DFT results

With rVV10, we obtain for TaMo3Se7Te (space group P3m1) (at 3 GPa) a lowest q = 0 optical phonon frequency ν$_{opt}$ (minus sign if imaginary) of 19.67 cm^-1.